Calculated properties

| compound | case | functional | remark | lowest stable charge [e] |
|---|---|---|---|---|
| luzonite-type Ga0.75Al0.25As | C interstitial, alloy with ordered site occupancies | hybrid DFT (HSE06) | a lower state may be missing; a charge may not be stable; this method missed its lab check | -2 |
| C-type dysprosium oxide | Fe interstitial | r2SCAN with HSE06 band edges | a lower state may be missing | -1 |